Calculations on tetragonal (P42/nmc) HfO2 with Ba on 3.12% of the cation sites and compensating vacancies on 1.56% of the O sites (clamped to the polar phase's (111) plane at -3% biaxial strain, in its own lowest orientation, one quasi-random Hf31BaO63 cell) with r2SCAN meta-GGA (remark: not checked against measurements; the tetragonal cell is distorted, and is tetragonal only on average) yield a shortest edge of the pseudocubic cell of 5.072 Å, a middle edge of the pseudocubic cell of 5.105 Å and a longest edge of the pseudocubic cell of 5.154 Å.
Calculations on cerium-doped Hf0.5Zr0.5O2, antipolar orthorhombic phase (Pbca), dopant concentration 6.25% of cation sites (polar-phase (111) in-plane lattice, ε∥ = -1%, this phase in its lowest-energy epitaxial orientation, single quasirandom Hf15Zr15Ce2O64 supercell) with r2SCAN meta-GGA (remark: not checked against measurements) yield a shortest edge of the pseudocubic cell of 5.047 Å, a middle edge of the pseudocubic cell of 5.087 Å and a longest edge of the pseudocubic cell of 5.250 Å.
With GGA-PBEsol, we obtain for polar orthorhombic (Pca21) ZrO2 with Ca on 3.12% of the cation sites and compensating vacancies on 1.56% of the O sites (polar-phase (111) in-plane lattice, ε∥ = -3%, this phase in its lowest-energy epitaxial orientation, single quasirandom Zr31CaO63 supercell) (remark: not checked against measurements) a shortest edge of the pseudocubic cell of 5.020 Å, a middle edge of the pseudocubic cell of 5.041 Å and a longest edge of the pseudocubic cell of 5.193 Å.
Calculations on antipolar orthorhombic (Pbca) Hf0.5Zr0.5O2 doped with 12.5 cat.% Fe, charge-compensated by oxygen vacancies on 3.12% of the O sites (no applied stress, one SQS realization with cell contents Hf14Zr14Fe4O62) with r2SCAN meta-GGA (remark: not checked against measurements) yield a shortest edge of the pseudocubic cell of 5.031 Å, a middle edge of the pseudocubic cell of 5.045 Å and a longest edge of the pseudocubic cell of 5.211 Å.
Calculations on polar orthorhombic (Pca21) HfO2 with Si on 6.25% of the cation sites (clamped to the polar phase's (111) plane at -1% biaxial strain, in its own lowest orientation, one quasi-random Hf30Si2O64 cell) with GGA-PBEsol (remark: not checked against measurements) yield a shortest edge of the pseudocubic cell of 4.967 Å, a middle edge of the pseudocubic cell of 5.004 Å and a longest edge of the pseudocubic cell of 5.260 Å.
With DFT-LDA, we obtain for antipolar orthorhombic (Pbca) HfO2 doped with 9.38 cat.% Cd, charge-compensated by oxygen vacancies on 4.69% of the O sites (no applied stress, one SQS realization with cell contents Hf29Cd3O61) (remark: not checked against measurements) a shortest edge of the pseudocubic cell of 4.978 Å, a middle edge of the pseudocubic cell of 5.050 Å and a longest edge of the pseudocubic cell of 5.136 Å.
With r2SCAN meta-GGA, we obtain for tetragonal-phase ZrO2 with space group P42/nmc (epitaxially strained to the (001) plane of the polar phase at +2% biaxial strain, in its own lowest-energy orientation) (remark: not checked against measurements; the tetragonal cell is distorted, and is tetragonal only on average) a shortest edge of the pseudocubic cell of 5.155 Å, a middle edge of the pseudocubic cell of 5.173 Å and a longest edge of the pseudocubic cell of 5.392 Å.
Calculations on tetragonal (P42/nmc) ZrO2 with Sc on 12.5% of the cation sites and Nb on 12.5% of the cation sites (stress-free, one quasi-random Zr24Sc4Nb4O64 cell) with DFT-LDA (remark: not checked against measurements) yield a shortest edge of the pseudocubic cell of 5.009 Å, a middle edge of the pseudocubic cell of 5.026 Å and a longest edge of the pseudocubic cell of 5.094 Å.
With DFT-LDA, we obtain for monoclinic HfO2 (P21/c) alloyed with Ce at 6.25% of the metal sites (polar-phase (001) in-plane lattice, ε∥ = +3%, this phase in its lowest-energy epitaxial orientation, single quasirandom Hf30Ce2O64 supercell) (remark: not checked against measurements) a shortest edge of the pseudocubic cell of 5.058 Å, a middle edge of the pseudocubic cell of 5.156 Å and a longest edge of the pseudocubic cell of 5.356 Å.
With r2SCAN+rVV10, we obtain for Sc-doped m-Hf0.5Zr0.5O2 (P21/c), 12.5 cat% Sc, with 3.12% compensating O vacancies (no applied stress, one SQS realization with cell contents Hf14Zr14Sc4O62) (remark: not checked against measurements) a shortest edge of the pseudocubic cell of 5.131 Å, a middle edge of the pseudocubic cell of 5.181 Å and a longest edge of the pseudocubic cell of 5.279 Å.
Calculations on HfO2:Al,Si (antipolar Pbca, Al = 6.25% of cations, Si = 3.12% of cations, compensating V_O = 1.56% of O sites) (no applied stress, one SQS realization with cell contents Hf29Al2SiO63) with r2SCAN meta-GGA (remark: not checked against measurements) yield a shortest edge of the pseudocubic cell of 5.003 Å, a middle edge of the pseudocubic cell of 5.046 Å and a longest edge of the pseudocubic cell of 5.173 Å.
With r2SCAN meta-GGA, we obtain for non-polar orthorhombic (Pbcn) Hf0.5Zr0.5O2 with Sn on 18.8% of the cation sites (stress-free, one quasi-random Hf13Zr13Sn6O64 cell) (remark: not checked against measurements) a shortest edge of the pseudocubic cell of 4.920 Å, a middle edge of the pseudocubic cell of 5.224 Å and a longest edge of the pseudocubic cell of 5.726 Å.
With r2SCAN+rVV10, we obtain for tetragonal (P42/nmc) ZrO2 with Se on 6.25% of the anion sites (Zr32O60Se4 supercell, zero stress) (remark: not checked against measurements; the tetragonal cell is distorted, and is tetragonal only on average) a shortest edge of the pseudocubic cell of 5.180 Å, a middle edge of the pseudocubic cell of 5.205 Å and a longest edge of the pseudocubic cell of 5.361 Å.
With GGA-PBEsol, we obtain for titanium-doped HfO2, antipolar orthorhombic phase (Pbca), dopant concentration 6.25% of cation sites (polar-phase (111) in-plane lattice, ε∥ = +2%, this phase in its lowest-energy epitaxial orientation, single quasirandom Hf30Ti2O64 supercell) (remark: not checked against measurements) a shortest edge of the pseudocubic cell of 5.024 Å, a middle edge of the pseudocubic cell of 5.069 Å and a longest edge of the pseudocubic cell of 5.252 Å.
Calculations on tetragonal (P42/nmc) ZrO2 with Y on 6.25% of the cation sites and F on 3.12% of the anion sites (stress-free, one quasi-random Zr30Y2O62F2 cell) with HSE06 hybrid DFT (remark: not checked against measurements) yield a shortest edge of the pseudocubic cell of 5.097 Å, a middle edge of the pseudocubic cell of 5.100 Å and a longest edge of the pseudocubic cell of 5.220 Å.
With DFT-LDA, we obtain for antipolar orthorhombic (Pbca) Hf0.5Zr0.5O2 with Sc on 12.5% of the cation sites and Nb on 12.5% of the cation sites (stress-free, one quasi-random Hf12Zr12Sc4Nb4O64 cell) (remark: not checked against measurements) a shortest edge of the pseudocubic cell of 4.936 Å, a middle edge of the pseudocubic cell of 4.994 Å and a longest edge of the pseudocubic cell of 5.167 Å.